First-principles data

According to r²SCAN+U, the (110) face of titanium dioxide(H) (on: cation) has an Ead of H2O on a metal(loid) cation of -0.89 eV, an Ead of NH3 on a metal(loid) cation of -1.09 eV and an E_ads(H2O) − E_ads(NH3) on a metal or metalloid ion of 0.21 eV.